First-principles data

Formula & Symmetry & System & Theory & Remark & Result \\
\hline
amorphous In-Zn oxide (In:Zn = 1:5) & - & O atom (bonded to 1 In and 3 Zn; 2.87 Å from the defect) at an O vacancy with one H 2.2 Å away (charge -1; as H on metal; the missing O was bonded to 4 Zn; the metals nearest to the vacant site are Zn at 1.6 Å, Zn at 1.6 Å, Zn at 1.9 Å, Zn at 2.3 Å and Zn at 3.4 Å) & r²SCAN & not checked against measurements; a learned potential made the glass; it may ionize in a larger cell; metals trap two of the electrons, and in HSE06 such forms are almost never as stable as charge +1; without the cell's charged background, about 0.2 eV higher per unit of positive charge; with the core hole its sign may differ & initial-state O 1s binding energy relative to the average for oxygen in the defect-free film -0.30 eV; initial-state O 1s core-level binding energy shift relative to the same atom in the defect-free structure 0.12 eV \\
vacant O site near the junction of GeO₂ with the (111) surface of Ge & - & a-GeO₂, 3.0 Å from interface 1, 2-Ge-bonded site, EF at Ge VBM, chemical potential from the O₂ molecule & HSE & one site in one model; not converged with the cell's size; not checked against measurements & ΔEf, charge state +2 4.81 eV \\
Rh & No. 225 & substitutional Mn-Mn pair on Rh sites, 108-site supercell, pair separation 4.65 Å, ideal site separation 4.66 Å, 2 common host neighbors, antiparallel spins & RPBE on rescaled r2SCAN geometries & the same calculation in r2SCAN missed its lab check on indium's pairs in Cu and Ag & binding energy Eb (positive values indicate an attractive interaction) -0.002 eV \\
ordered Ga₀.₂₅Al₀.₇₅P & No. 215 & Crᵢ center, atomically ordered alloy, each species in equilibrium with its pure elemental phase & HSE & a lower state may be missing; a hybrid suits this metal reservoir poorly; not checked against measurements & formation energy with the Fermi level at midgap 1.18 eV; thermodynamically stable charge state at EF = E_VBM + Eg/2 1 e; defect formation energy ΔHD,q (q = +2, EF = EV) -0.13 eV; defect formation energy ΔHD,q (q = +1, EF = EV) 0.02 eV; defect formation energy ΔHD,q (q = 0, EF = EV) 2.26 eV \\
reaction Mo(PhEt)2* → Mo(PhEt)* + PhEt* on Mo(110) precovered with 0.6 PhEt per nm² & - & 1.75 nm² cell, PhEt: ethylbenzene & harmonic transition-state theory on optB88-vdW//rev-vdW-DF2 & the same calculation in rev-vdW-DF2 missed its lab check on clean surfaces' barriers; the path may rise further; only an estimate, as no saddle converged; may be too fast, as any rise to the separated fragments isn't counted & log₁₀ of the forward rate constant kf (s⁻¹) at 200 °C 2.6; log₁₀ of the forward rate constant kf (s⁻¹) at 300 °C 4.4; log₁₀ of the forward rate constant kf (s⁻¹) at 400 °C 5.6 \\
MgO & Fm-3m & Ge on Mg's site, charge +1, spin 1/2, about Oh symmetry, nucleus: Mg with 6 O at 2.07 to 2.15 Å, 4.24 Å from the atom with the most spin, mean of 6 alike & DD-PBE0 on HSE06 geometries & this charge is never the stable one; the isotropic part lacks core polarization & isotropic hyperfine constant a(²⁵Mg) -4.03 MHz; axial component b of the ²⁵Mg hyperfine tensor (A∥ = A_iso + 2b) -0.34 MHz \\
monoclinic HfO₂ & No. 14 & Lu_{Hf} center, charge 0, spin 1/2, about C1 symmetry, nucleus: O with 2 Hf at 2.01 to 2.03 Å and 1 Lu at 2.24 Å, 2.85 Å from the atom with the most spin & DD-PBE0 on HSE06 geometries & a lower, rearranged state exists & isotropic hyperfine parameter a for ¹⁷O -2.70 MHz; ¹⁷O dipolar hyperfine coupling T (A∥ = a_iso + 2T) -4.62 MHz; ¹⁷O quadrupolar coupling constant CQ 1.14 MHz; spin-up minus spin-down electron count in the atom's Voronoi cell 0.025 electrons \\
the aqueous cleavage of the Si-O bond of SiF3-OSn(OH)3 (a cluster model of a silicate of Sn) by HF & - & 3 further explicit waters, etchant at 1 mol/L, associative path & r2SCAN-D4/SMD//B3LYP-D4 & this method missed its lab check; the metal has fewer neighbors than in many solids, so may react far more easily than its film; the metal may hold too few waters; forms with a further bridge, which can be much lower, were left out & overall free-energy barrier ΔG‡ (25 °C, largest climb from the reactants or any earlier minimum) 28.1 kJ/mol; base-10 logarithm of the per-bond Eyring rate in s⁻¹ at 25 °C and an etchant concentration of 1 mol L⁻¹ 7.9 \\
alpha-quartz GeO₂ & - & Co diffusing interstitially, path: the lowest for long-range travel along one line, charge +2 & HSE & not checked against measurements & barrier height for migration 0.23 eV \\
clean Cu(100) & - & ordered monolayer of the thiol C11H22S (R-SH → RS* + ½ H2, R = undec-10-enyl), 4.51 molecules/nm², 2 per cell & rev-vdW-DF2 & without the metal adatoms that real thiolates bind & number of gauche defects in the tails 0 per cell; mean number of surface anchoring bonds 4 per molecule; average distance from the adsorbate's S to the surface Cu atoms it is bonded to 2.35 Å \\
second intermediate in the aqueous oxidation of the Si-P bond of Si(OH)3-PH2 (a cluster model of phosphorus-doped silicon) by HO2⁻ & - & 3 further explicit waters, etchant at 1 mol/L, multistep oxidation; at this point: with the bond broken and a new group on the center & B3LYP-D4/C-PCM & - & internuclear distance of the scissile Si–P bond to the leaving group 4.453 Å \\
interstitial oxygen near the interface between amorphous HfO₂ and the underlying amorphous In₃GaZn₂O₈ & - & at a depth of 5.1 Å in amorphous HfO₂ from interface 1, bonded to 3 Hf + 1 O for q = +2 and to 3 Hf for q = -2 & HISS & one site in one model; shallow levels aren't counted; includes a wider rearrangement of the stack; the defect moves or rebonds away from this site & thermodynamically stable charge state with EF at the valence band maximum of amorphous In₃GaZn₂O₈ 2 e; stable charge state with the Fermi level at the conduction band minimum of a-In₃GaZn₂O₈ -2 e \\
intermediate of the gas-phase ligand exchange Pt(CH3)3Cp + AlCl3 → Pt(CH3)3Cl + AlCpCl2 & - & singlet, with both the reactant and the product bonds & ωB97X-D3(BJ) & - & Al-C bond distance (bond that forms during the reaction) 2.00 Å; Al-C MBO (bond formed on reaction) 1.07 \\
splitting of surface-bound N₂H₄ into surface-bound NH₂NH and H on the iridium (111) surface already carrying 1.9 cyclopentadienyl ligands per square nanometer & - & slab area 1.61 × 10⁻¹⁴ cm² per cell & harmonic transition-state theory on optB88-vdW//rev-vdW-DF2 & the same calculation in rev-vdW-DF2 missed its lab check on clean surfaces' barriers; the layer has a lower arrangement that the search missed; any barrier to entering the layer is left out & log10 of the reactive uptake coefficient at 300 °C, excluding site blocking by the layer -0.1 \\
amorphous ternary oxide containing gallium and zinc in a mole ratio of 2 to 1 & - & Zn atom (bonded to 3 O and 1 H; to 3 O without the defect; 1.73 Å from the defect) at interstitial H (charge -1; as H on metal; nearest metals Zn at 1.7 Å, Zn at 1.7 Å, Ga at 2.5 Å, Ga at 3.1 Å and Ga at 3.3 Å) & r²SCAN & such values missed their lab check; a learned potential made the glass; usually not the lowest form at this charge; includes a lasting rearrangement of the glass & ⁶⁷Zn NMR quadrupolar coupling parameter C_Q 20.8 MHz; electric field gradient asymmetry parameter 0.50 \\
intermediate of OH⁻-mediated Si-O bond cleavage in Si(CH₃)(OH)₂-OSiH₃, a cluster model of low-k organosilicate glass, in aqueous solution & - & 2 further explicit waters, etchant at 1 mol/L, associative path; at this point: adduct & B3LYP-D4/C-PCM & - & internuclear distance of the scissile Si–O bond to the leaving group 1.832 Å \\